{"formula": "perovskite SrTiO3 with 1 Ga for Ti and 1 interstitial H in 4 formula units", "case": "lowest arrangement found, stress-free, space group Pm, pseudocubic axes a ≤ b ≤ c", "xc": "DFT-PBEsol", "remark": "not checked against measurements; the cell is polar, so this may be a frozen ferroelectric's response; omits the quantum motion that keeps real SrTiO3 non-polar; includes local shifts around the defects", "P_ionic from formal oxidation states [μC/cm2]": 14.0}
{"formula": "aqueous Si-N bond rupture in the Si(OSiH₃)₂(NH₂)-NHSiH₃ cluster model of Si oxynitride with HF and H₃O⁺ as co-reactants", "case": "3 additional explicit water molecules, 1 M preassociated etchant, associative pathway", "xc": "PBE0-D3(BJ)/SMD//B3LYP-D4", "remark": "this method missed its lab check", "ΔG of the reactant complex vs. separated reactants (25 °C) [kJ mol⁻¹]": -14.1, "Gibbs energy change at 25 °C on going from the separated reactants to transition state 1 (Si-F formation accompanied by 2 H transfers) [kJ mol⁻¹]": 6.7, "relative free energy ΔG of the adduct IM1 at 25 °C (separated reactants taken as zero) [kJ mol⁻¹]": -43.8, "free energy of the hydrogen-transfer transition state TS2 with respect to the isolated reactants at 25 °C [kJ mol⁻¹]": -30.0, "ΔG of the second intermediate vs. separated reactants (adduct, 25 °C) [kJ mol⁻¹]": -48.5, "relative Gibbs energy of the third transition state (Si-O bond formation, 25 °C, separated reactants = 0) [kJ mol⁻¹]": -29.5}
{"formula": "amorphous InGaZnO4 of low density (5.53 g/cm³)", "case": "O atom (bonded to 2 Ga and 1 Zn; 3.85 Å from the defect) at an O vacancy (charge 0; the missing O was bonded to 1 In, 1 Ga and 2 Zn; nearest metals In at 1.9 Å, Zn at 2.0 Å, Zn at 2.2 Å, Ga at 2.3 Å and Zn at 3.6 Å)", "xc": "LAK on r2SCAN geometries", "remark": "such values missed their lab check; a learned potential made the glass", "¹⁷O quadrupole coupling constant (C_Q) [MHz]": 4.19}
{"formula": "amorphous In-Ga-Zn oxide (In:Ga:Zn = 1:1:2)", "case": "O atom (bonded to 1 In, 1 Ga and 1 Zn; 3.45 Å from the defect) at interstitial H (charge +1; as a hydroxyl; nearest metals Zn at 2.3 Å, Zn at 2.5 Å, Ga at 2.5 Å, In at 2.9 Å and Ga at 3.0 Å)", "xc": "DFT-r2SCAN", "remark": "such values missed their lab check; a learned potential made the glass", "¹⁷O quadrupole coupling constant (C_Q) [MHz]": 4.85, "EFG tensor asymmetry": 0.63}
{"formula": "monoclinic HfO2", "sg": "P21/c", "case": "As on O's site, on the O site with 3 Hf neighbours at a mean 2.08 Å, net spin 0 μB at charge +7 and 1 μB at charge +6", "xc": "HISS", "remark": "it has rearranged away from the named sites; one charge is never the lowest (negative U); an unsure charge correction; the carrier changes its orbital on the way; one vibration describes it poorly; such barriers missed their lab check, and real ones can be far lower", "Marcus activation energy for electron capture by the defect in charge state +7 [eV]": 0.17}
{"formula": "cubic carbon (C)", "sg": "Fd3̄m, No. 227", "case": "Feᵢ defect, N_defect = 1e20 cm^-3, charge state -2, free-carrier scattering omitted", "xc": "r2SCAN + T-matrix and Boltzmann transport", "remark": "this method missed its lab check on dopants that give free carriers", "average phonon-defect scattering rate at 4 THz [ns⁻¹]": 2.3, "average phonon-defect scattering rate at 6 THz [ns⁻¹]": 21, "average phonon-defect scattering rate at 8 THz [ns⁻¹]": 330, "average phonon-defect scattering rate at 12 THz [ns⁻¹]": 270, "average phonon-defect scattering rate at 16 THz [ns⁻¹]": 250, "average phonon-defect scattering rate at 24 THz [ns⁻¹]": 220}
{"formula": "bare Mo(110) versus methylated amorphous SiO2 (a model of SiOCH), with 2.8 Si-CH3 and 1.4 OH per nm²", "case": "initial uptake of MoCl5 after the inhibitor acetylacetone (enol) (100 Pa; a full layer wherever it stays), precursor at 10 Pa", "xc": "transition-state theory on rev-vdW-DF2//r2SCAN+rVV10 (no better than guessing on published processes)", "remark": "this method missed its lab check on sticking probabilities; first steps on ideal surfaces, not a film's selectivity; one patch of a glass that a learned potential made; the limits are for a further step that takes 1 s or no time; the slab may have a lower form; this approach missed its lab check on selectivity; uptake on Mo(110) is rough", "lower estimate of log10 of the relative uptake rate, Mo(110) vs. SiOCH, at T = 250 °C": -3.8, "lower estimate of log10 of the relative uptake rate, Mo(110) vs. SiOCH, at T = 400 °C": -5.9, "lower estimate of log10 of the relative uptake rate, Mo(110) vs. SiOCH, at T = 550 °C": -7.2, "upper bound for the uptake rate on Mo(110) relative to that on SiOCH, as log10, at 250 °C": 4.2, "upper bound for the uptake rate on Mo(110) relative to that on SiOCH, as log10, at 400 °C": 0.6, "upper bound for the uptake rate on Mo(110) relative to that on SiOCH, as log10, at 550 °C": 0.5}
{"formula": "Mg–Se pair (neutral atoms, isolated)", "case": "lowest-energy spin-unrestricted solution found", "xc": "scalar-relativistic Hartree-Fock", "remark": "unlike r2SCAN's", "net unpaired electron count at an internuclear distance of 2.2 Å": 2}
{"formula": "a free-standing (011) film of 4 cation layers cut from polar orthorhombic (Pca21) ZrO2", "case": "polar axis c, bare, faces named by its polarization as cut", "xc": "r2SCAN+rVV10", "remark": "not checked against measurements; the film left that phase as it relaxed, and what it became depends on the search", "mean bond length in cation plane 1 from the P+ surface [Å]": 2.116, "mean bond length in cation plane 2 from the P+ surface [Å]": 2.137, "mean bond length in cation plane 3 from the P+ surface [Å]": 2.137, "mean bond length in cation plane 4 from the P+ surface [Å]": 2.116}
{"formula": "dissociative attachment process e + GeF₂Cl → F + GeFCl⁻ in the gas phase", "xc": "ωB97M-V//ωB97X-D3(BJ)", "remark": "not checked against measurements", "minimum energy thermochemically required for the reaction at 0 K [eV]": 1.88}
{"formula": "(110) surface of molybdenum with a 2×1 superstructure of oxygen in threefold hollows at half-monolayer coverage", "case": "surface Mo atom (bonded to O and 10 Mo, and to 2 O of the adsorbate; 1.1 Å below the adsorbate-free surface's top heavy atom; one of 3 alike) beside intact adsorbed RuO4, surface coverage 0.89 nm⁻²", "xc": "r2SCAN+rVV10", "remark": "partly dissociated, with a bond stretched by over 18%; at best metastable, as a reacted form is lower; a bond of the surface opens", "bonded Mo–O distance [Å]": 2.08, "minimum Mo–Mo bond length [Å]": 2.71, "largest bonded Mo–Mo distance [Å]": 3.19, "closest Mo–O contact distance to the adsorbate [Å]": 2.05, "d_max(Mo–O) to the adsorbate [Å]": 2.18}
{"formula": "gaseous Ta(NEt)Cl3", "case": "name: trichloro(ethylimido)tantalum", "xc": "PBE0-D3(BJ)//ωB97X-D3(BJ)", "remark": "not checked against measurements", "VIE [eV]": 9.57, "adiabatic ionization potential [eV]": 9.03, "vertical electron affinity (VEA) [eV]": 0.74, "EA (adiabatic) [eV]": 1.09, "VDE of the anion [eV]": 1.71}